Computed values

Q: What does HSEsol give for Al8N4P2SbAs in Cm?
A: The calculated E$_{gap}$ is 0.00 eV.